Computed values

Task: estimate the r2SCAN+rVV10 + harmonic transition-state theory on rescaled rev-vdW-DF2 geometries and vibrations result for outward migration of nitrogen at W(110) (1.8 N atoms/nm², from its most stable site 2.15 to 4.3 Å deep to that up to 2.15 Å deep).
Answer: decimal logarithm of the rate constant k in reciprocal seconds at 200 °C 0.1, decimal logarithm of the rate constant k in reciprocal seconds at 300 °C 2.3 and decimal logarithm of the rate constant k in reciprocal seconds at 400 °C 3.9

Q: What does ωB97M(2)//PBE0-D3(BJ) give for the gas-phase reaction SeH(SH) → SeH + SH (remark: not checked against measurements)?
A: The bond dissociation energy at 298 K (as an enthalpy) is 235.9 kJ mol⁻¹.

Task: estimate the r2SCAN+rVV10 with PBEsol's Born charges and ε∞ result for perovskite SrHfO3 with 1 Al for Hf and 1 Ta for Hf in 8 formula units (lowest arrangement found, stress-free, space group P-1, pseudocubic axes a ≤ b ≤ c, single domain at 0 K and fixed strain) (remark: this method missed its lab check).
Answer: average static dielectric constant 33.1, static relative permittivity along the a axis 31.0, static dielectric tensor component ε_bb 32.6 and zero-frequency relative permittivity for E ∥ c 35.8

Task: estimate the ωB97M-V//ωB97X-D3(BJ) result for CF3 elimination from gaseous (CF3)2CHOH⁺ yielding CF3CHOH⁺ (parent molecule: hexafluoroisopropanol) (remark: not checked against measurements).
Answer: reaction energy for dissociation at 0 K 0.67 eV